crystal, symmetry, case, functional, result
triclinic TlTeS, P1, "+2.25% biaxial strain in the (001) plane, other dimensions held", MS1, calculated smallest direct gap 1.279 eV
orthorhombic Al₂In₂PSb₃, Pmm2, -, r2SCAN meta-GGA, density 4.763 g/cm³; mean distance to the nearest neighbour 2.628 Å; lattice constant a 4.356 Å; lattice constant b 4.392 Å; lattice constant c 12.39 Å; mean distance from the P site to its 4 nearest neighbours 2.550 Å